ZnBeSe2 (Pna21); r²SCAN; longitudinal e_max: 0.13 C m⁻²; longitudinal d_max: 0.9 pC/N; maximum shear piezoelectric coefficient d: 0.9 pC/N; unsigned hydrostatic piezo coefficient d_h: 0.6 pC/N; maximum longitudinal piezoelectric voltage coefficient: 11.4 mV m/N; maximum piezoelectric coupling k² for the thickness mode: 0.1 %
AlAg4Mg (Amm2, orthorhombic); r²SCAN; energy of the highest-frequency phonon mode: 31 meV
Hf2La2O5Se2 (I4/mmm, tetragonal), temp. 300 K; r²SCAN; median free path ℓ of the phonons that carry heat: 43 nm; median group velocity of heat-carrying phonons: 2.4 km/s; κ-weighted median phonon relaxation time: 16 ps
CuBiSrS3 (P21/m, monoclinic); r²SCAN; specific heat capacity at constant volume c_V (T = 298 K): 0.311 J g⁻¹ K⁻¹